First-principles data

interstitial Ir in amorphous TiO₂, charge +2, Fermi level at mid-gap, mean over cells' lowest sites
functional: HSE06 on r²SCAN geometries
remark: not checked against measurements; a learned potential made the glass
incorporation energy relative to an isolated Ir atom: -5.60 eV

cubic AlSc (Pm-3m, cubic), Fe atom occupying a Sc lattice site (FeSc)
functional: optB86b-vdW on r²SCAN geometries
remark: not checked against measurements; may not be converged with the cell's size
dissolution energy of Fe with elemental bulk Fe and Sc as reference states: 1.36 eV

TaN (P-62m), Ru on N's site, rich limits set by the pure elements or spontaneous vacancies, ignoring other compounds
functional: RPBE on r²SCAN geometries
remark: not checked against measurements; may not be converged with the cell's size
defect formation energy of dissolved Ru, Ta-rich chemical potentials, bulk Ru reference: 4.96 eV
defect formation energy of dissolved Ru, N-rich chemical potentials, bulk Ru reference: 6.92 eV

cubic HfC (Fm-3m, cubic), Au atom occupying a C lattice site (AuC), rich limits set by the pure elements or spontaneous vacancies, ignoring other compounds
functional: RPBE on r²SCAN geometries
remark: not checked against measurements
defect formation energy of dissolved Au, Hf-rich chemical potentials, bulk Au reference: 3.18 eV
defect formation energy of dissolved Au, C-rich chemical potentials, bulk Au reference: 4.30 eV

hexagonal MoP (P-6m2, hexagonal), Ta atom occupying a Mo lattice site (TaMo)
functional: optB86b-vdW on r²SCAN geometries
remark: not checked against measurements
dissolution energy of Ta with elemental bulk Ta and Mo as reference states: -0.33 eV

cubic Al₂Pt (Fm-3m, cubic), Be atom occupying an Al lattice site (BeAl)
functional: PBEsol on r²SCAN geometries
remark: not checked against measurements
dissolution energy of Be with elemental bulk Be and Al as reference states: 1.22 eV

single Pt impurity in carbon-doped silicon oxide (SiCOH) with 25% CH₂ bridging, charge +1, Fermi level at mid-gap, mean over cells' lowest sites
functional: PBEsol on r²SCAN geometries
remark: not checked against measurements; the glass is a bond-switching model
heat of solution relative to bulk Pt: 4.40 eV
incorporation energy relative to an isolated Pt atom: -2.01 eV

extra Y atom in porous organosilicate dielectric (SiCOH) with 2 CH3 : 3 Si, charge 0, mean over cells' lowest sites
functional: DD-PBE0 on r²SCAN geometries
remark: not checked against measurements; the glass is a bond-switching model
incorporation energy relative to an isolated Y atom: -2.94 eV

WC (P-6m2), S trapped at a vacancy of C, S next to 6 W and 8 C, including the vacancy's formation, S taken from H2S with release of H2, removed C referred to the pure element
functional: PBEsol on rescaled r²SCAN geometries
remark: not checked against measurements
solution energy E_sol excluding zero-point energy: 0.86 eV
E_sol incl. r2SCAN ZPE: 0.81 eV

orthorhombic IrSi (Pnma, orthorhombic), Sb interstitial (Sbᵢ)
functional: RPBE on r²SCAN geometries
remark: not checked against measurements; it pushes an atom of Si off its site
heat of solution of Sb from bulk antimony: 2.84 eV

hexagonal MoC (P-6m2, hexagonal), Fe atom occupying a Mo lattice site (FeMo), rich limits set by the pure elements or spontaneous vacancies, ignoring other compounds
functional: DFT-r2SCAN
remark: not checked against measurements
defect formation energy of dissolved Fe, Mo-rich chemical potentials, bulk Fe reference: 2.34 eV
defect formation energy of dissolved Fe, C-rich chemical potentials, bulk Fe reference: 1.91 eV

an extra Ga atom in amorphous Ru50Ti50, relaxed from the largest voids, mean over sites
functional: DFT-r2SCAN
remark: not checked against measurements; a learned potential made the glass
heat of solution relative to bulk Ga: -0.50 eV
transition-state solution energy for the easiest hop, relative to bulk gallium: 0.71 eV